Computed values

Within optB88-vdW, Ga₃PdSc₄ [P4/mmm] is found to have a N(E) within ~0.2 eV of E_F of 0.475 states/eV per atom.

ordered ZnS₀.₄Se₀.₂Te₀.₄ [Cm] was studied in PBEsol, where its θ_D from elastic constants equals 273.2 K.

Ba₃Ge₂In₂ [Immm] was studied in PBEsol, where its E_form equals -0.55 eV per atom.

Within r2SCAN, a thin film exposing the (101̄0) face of CaSn₂ (approximately 12 Å thick, with Ge on the outermost Sn sites) is found to have a N(E) within ~0.2 eV of E_F of 0.512 states/eV per atom.